First-principles data

r²SCAN+rVV10 shifted to the HSE06 gap gives monoclinic K2NaNpSe4 [P2/m, monoclinic] a n(589 nm) at 48° from the a axis of 2.18, a refractive index at 589 nm for light polarized along b of 2.23 and a refractive index at 589 nm at 30° to the c axis of 2.67.
r²SCAN+rVV10 shifted to the HSE06 gap gives BaFe2Se3 [Pm] a refractive index at 589 nm at 29° to the c axis of 3.06, a n(589 nm) at 45° from the a axis of 3.69 and a refractive index at 589 nm for light polarized along b of 3.93.